DFT results

1. Th3N4 (space group I-43d): HSE heat of formation -1.59 eV atom⁻¹ [expt.: Th3N4 (R-3m): formation enthalpy -309 kcal/mol (298 K)]
2. Be15Pd2Li (space group #156): r²SCAN heat of formation -0.19 eV atom⁻¹
3. V3NbO8 (space group #71): r2SCAN+U heat of formation -2.63 eV atom⁻¹
4. orthorhombic NbAgO3 (space group #57): r²SCAN heat of formation -2.08 eV atom⁻¹
5. Mg2HgIn2SnGe2P8 (space group P-4): r²SCAN heat of formation -0.29 eV atom⁻¹
6. NaBa4Sc2B8O18Cl3 (space group P42nm): r²SCAN heat of formation -2.94 eV atom⁻¹
7. Nb2Ti2O9 (space group #59): r²SCAN heat of formation -3.05 eV atom⁻¹
8. ordered PtSn0.5Si0.5Se (space group #146): r2SCAN+rVV10 heat of formation -0.63 eV atom⁻¹
9. BeCu6PdNi (space group #107): r²SCAN heat of formation -0.11 eV atom⁻¹
10. Pd3Au2Cd (space group C2/m): r²SCAN heat of formation -0.28 eV atom⁻¹
11. GaSCl (space group P213): r²SCAN heat of formation -1.03 eV atom⁻¹
12. Ca6N3IBr2 (space group P-3m1): r²SCAN heat of formation -1.55 eV atom⁻¹
13. PbAg4Na2Br4Cl4 (space group #139): r2SCAN+rVV10 heat of formation -1.05 eV atom⁻¹
14. Mo2Ti2C3 (space group #166): r²SCAN heat of formation -0.63 eV atom⁻¹
15. In4GaN5 (space group P42/mnm): r2SCAN+rVV10 heat of formation -0.19 eV atom⁻¹
16. SnGa2ZnN4 (space group #121): HSE heat of formation -0.24 eV atom⁻¹